Simulation summary

Crystal; Space group; Case; Functional; Remark; Result
AlN; -; B_Al-Sc_Al complex, charge -1, spin 1/2, about C1 symmetry, nucleus: Al with 4 N at 1.88 to 1.90 Å, 5.31 Å from the atom with the most spin; PBEsol on HSE06 geometries; the sign means little, as η is near 1; quadrupole coupling constant CQ(²⁷Al) 1.88 MHz
theta-Al2O3; C2/m; F on O's site next to Mg on Al's site, charge +1, spin 1/2, on the O site with 3 Al at a mean 1.83 Å and the Al site with 6 O at a mean 1.93 Å, about C1 symmetry, nucleus: Al with 4 O at 1.73 to 1.83 Å, 1.83 Å from the atom with the most spin; DD-PBE0 on HSE06 geometries; HSE06, which gave the structure, may spread the hole too far; "quadrupole coupling constant CQ(²⁷Al) 10.9 MHz; spin-up minus spin-down electron count in the atom's Voronoi cell -0.003 electrons"